Calculated properties

| Crystal | Symmetry | Functional | Remark | Result |
|---|---|---|---|---|
| Zr2O | Pnnm | DFT-r2SCAN | - | states at the Fermi level 0.39 per eV per atom |
| Hf$_{6}$Co$_{7}$Al$_{16}$ | Fm-3m | r2SCAN + spin-orbit coupling | - | spin magnetisation 0.18 T |
| KCuPuTe$_{3}$ | Cmcm | DFT-HSE06 | HSE06 closes the semilocal gap, though in our runs on magnetic salts it nearly always widened so narrow a gap, so its electrons may have settled in another state | computed band gap 0.0 eV |
| calcium monoaluminate | P2$_{1}$ | DFT-r2SCAN | - | bulk modulus 86 GPa |